Simulation summary

Crystal; Symmetry; Method; Formation energy per atom [eV/atom]
orthorhombic La2Pd; Pnma, No. 62; DFT-r2SCAN; -0.56
tetragonal MoPd6Al; P4/mmm, No. 123; DFT-r2SCAN; -0.32
monoclinic TlZrF5; P2_1/c, No. 14; DFT-r2SCAN; -3.49
rhombohedral Mn2AsTe2; R-3m, No. 166; r2SCAN+rVV10; -0.39
trigonal AcFeTeO6; P-31c, No. 163; r2SCAN+U; -2.22
hexagonal Sc3Ru3GeP2; P-62m, No. 189; DFT-r2SCAN; -1.16
orthorhombic Fe11Si; Cmmm, No. 65; DFT-r2SCAN; -0.09
Tb6CoTe2; Pmc21; r2SCAN+rVV10; -0.77
Li2MnUTe4; P2/m; r2SCAN+rVV10; -0.93
tetragonal MgFeRh4Zn2; P4/mmm, No. 123; DFT-r2SCAN; -0.42
orthorhombic NaCuS2; Pnnm, No. 58; DFT-r2SCAN; -0.64
orthorhombic MoNi6Rh; Fmmm, No. 69; DFT-r2SCAN; 0.02